triclinic C₂₀H₁₄F₂O₃ (space group P-1) by DFT-HSE06 -> calculated energy band gap 3.95 eV
Sr2Rh4ZnGa3 (space group P-4m2) by DFT-r2SCAN -> bulk modulus K 104 GPa
rhombohedral Ba₃Ir₂O₉ (space group R-3c) by r²SCAN shifted to the HSE06 gap -> calculated onset energy in excess of the band gap E_g 0.03 eV, photon energy hν at the 10 per micron onset of direct absorption 2.46 eV, direct contribution to the absorption coefficient at 589 nm 0.00 per μm, ideal solar conversion efficiency of a 0.5 micron thick PV cell without phonon-assisted absorption 12.4 %
Fe2NiIr (space group Cmmm) by DFT-r2SCAN -> calculated E_g (with SOC) 0.00 eV
triclinic Na₂CeNpCl₈ (space group P-1) by r²SCAN+U -> electron effective mass along [001] 4.6 m_e
Np2O5Cl4 (space group P-1) by r²SCAN+rVV10 -> hole effective mass m_h* at 4° from [100] 2.8 m_e, hole effective mass at 9° from the b axis 5.4 m_e
monoclinic K₂BaUI₈ (space group P2/m) by r²SCAN+U -> V/N 51.6 A^3/atom
monoclinic Ca₂NpMoO₆ (space group P2₁/c) by r²SCAN+U -> net magnetization 0.50 Bohr magnetons per atom
orthorhombic La₃IrAg₂ (space group Cmmm) by DFT-r2SCAN -> ⟨q_Bader⟩(La) 1.32 e, ⟨q_Bader⟩(Ir) -1.92 e, ⟨q_Bader⟩(Ag) -1.02 e
orthorhombic WRuRhPt (space group Pmmm) by DFT-r2SCAN -> electronic DOS at the Fermi energy 0.76 per eV per atom
monoclinic NaPbInTe₃ (space group P2₁/m) by r²SCAN+rVV10 -> shortest In–Te distance 2.71 Å, shortest Pb–Te distance 3.03 Å, shortest Na–Te distance 3.15 Å
Y3Cu4In7 (space group C2/m) by DFT-r2SCAN -> Y 4d partial density of states at the Fermi level per eV per Y atom 0.64, Cu 3d partial density of states at the Fermi level per eV per Cu atom 0.077, In 5s partial density of states at the Fermi level per eV per In atom 0.028, In 5p partial density of states at the Fermi level per eV per In atom 0.22